First-principles data

Compound	Space group	System	Method	Unit cell dimension a [Å]	Lattice parameter b [Å]	Unit cell dimension c [Å]	ρ<sub>calc</sub> [g cm⁻³]	Nearest-neighbor distance averaged over all atoms [Å]	Shortest Ti–neighbor distance in the first coordination shell [Å]
monoclinic Re<sub>2</sub>TiTa	P2/m	-0.5% biaxial strain in the (001) plane	DFT (PBE)	2.769	4.357	5.273	15.87	2.682	2.674